Computed values

Q: What does r2SCAN meta-GGA give for a tetragonal LaPdAuGe2(001) slab (P4/nmm) (terminated by Pd over 2 Ge)?
A: The work function Φ is 4.53 eV.

Q: What does HSE06 hybrid DFT give for a lanarkite-type lead oxymolybdate(001) slab (terminated by O over Mo, from the bulk band edges)?
A: The EA is 3.98 eV.

Task: estimate the HSE06 hybrid DFT result for a trigonal SrMgCoF6(10-11) slab (P-31c) (terminated by F over SrF (out of SrF2) and Co, from the bulk band edges).
Answer: EA 1.39 eV

Q: What does r2SCAN with HSE06 band edges give for a N-on-O substitution (N(O)) in monoclinic ZrTiO4 (zirconium titanate) (P2/c) (on the 4g position, fractional coordinates 0.26, 0.44, 0.99) (remark: further charges may be stable)?
A: The zero-phonon line energy E_ZPL for capture of an electron by the defect with charge 0 is 3.19 eV, the relaxation energy E_rel (electron capture, initial charge 0) is 1.11 eV, the mean energy of the phonons coupled to electron capture by a center of charge 0 is 60 meV, the lower-bound Huang-Rhys factor for capture of an electron by the defect with charge 0 is 18.6, the classical electron capture barrier for charge state 0 is 0.97 eV and the vertical emission energy for radiative electron capture by the 0 state is 2.08 eV.

Task: estimate the r2SCAN with HSE06 band edges result for a La-on-Ba substitution (La(Ba)) in hexagonal BaSnSi3O9 (P-6c2) (remark: further charges may be stable).
Answer: number of unpaired electrons in the +1 charge state 0.00 and number of unpaired electrons in the 0 charge state 1

Task: estimate the HSE06 hybrid DFT result for interstitial As in SbAs3Se6 (P21/m) (remark: further charges may be stable).
Answer: (3+/2+) level relative to the valence band maximum 0.79 eV, (3+/2+) level's depth below the conduction band minimum 0.15 eV, (2+/+) level relative to the valence band maximum 0.85 eV, (2+/+) level's depth below the conduction band minimum 0.09 eV, (+/0) level relative to the valence band maximum 0.94 eV and (+/0) level's depth below the conduction band minimum 0.00 eV

Q: What does r2SCAN with HSE06 band edges give for a H vacancy (V(H)) in cotunnite-type calcium dihydride (Pnma) (growth environment most conducive to this defect, lattice site 4c (0.36, 0.25, 0.43)) (remark: further charges may be stable)?
A: The defect formation enthalpy with the Fermi energy at midgap is -0.29 eV.

Q: What does r2SCAN+rVV10 give for an orthorhombic Ba2SmInSe5(010) slab (Cmc21) (terminated by Se over InSe)?
A: The outward displacement of the outermost Se atoms relative to the slab centre is -0.04 Å.